Calculated properties

* O1-cobalt dioxide: r2SCAN+U+rVV10 Co 3d electron count per atom (filled states) 6.9, occupied Co 3d band center relative to the valence band maximum -3.62 eV, O 2p electron count per atom (filled states) 4.8, occupied O 2p band center relative to the valence band maximum -3.10 eV
* Y₆PdP₂Se₃ (C2/m, No. 12): r²SCAN V_zz(P) 0.41 ×10²¹ V/m², asymmetry parameter η of the P EFG tensor 0.49
* MgAu₄Al (C2/m, No. 12): r²SCAN average imaginary part of the interband relative permittivity (800–2500 nm) 37
* Nb4MoIr5 (P4/mmm): r²SCAN ρλ along the worst axis 8.84 ×10⁻¹⁶ Ω m²